Simulation summary

compound  symmetry  case  theory  remark  result
Ga(OH)2(H2O)-PH2 + Br2 reaction in water (Ga–P bond oxidation, cluster model of GaP)  -  3 further explicit waters, etchant at 1 mol/L, multistep oxidation  PBE0-D3(BJ)/SMD//B3LYP-D4  this method missed its lab check; rough, as its top isn't a saddle; the metal has fewer neighbors than in many solids, so may react far more easily than its film; the metal may hold too few waters; ωB97M-V's barriers on metals are below measured ones  Δ‡G at 25 °C (greatest increase from the reactants or any preceding local minimum) 7.6 kJ/mol; log10(k_Eyring/s⁻¹) per bond at 25 °C with 1 mol/L etchant 11.5
ordered Mg0.5Zn0.5Se  P-4m2  Li incorporated on the Zn sublattice (Li_Zn), an ordered alloy  r2SCAN+rVV10  -  net atomic charge of Li from Bader analysis, defect charge state -1 0.88 e
Ru(dmbd)(CO)3 adsorbed on Al-terminated RuAl(100) precovered with 1.2 dmbd per nm²  -  1.61 nm² cell, dmbd: 2,3-dimethylbutadiene  RPBE//rev-vdW-DF2  the same calculation in rev-vdW-DF2 missed its lab check on clean surfaces; it binds differently on the clean surface  adsorption energy difference from the bare surface (positive if weaker) -0.02 eV
rock-salt magnesia  -  B incorporated on the O sublattice (B_O), neutral, 3 unpaired electrons, 1e20 defects/cm³, 300 K, relaxation-time approximation  PBEsol (partly with r2SCAN force constants) + T-matrix and Boltzmann transport  the same calculation in r2SCAN missed its lab check; leaves out scattering by the defect's spin or reorientation  50% accumulation frequency of the lattice thermal conductivity 5.9 THz; phonon MFP at 50% thermal conductivity accumulation 38 nm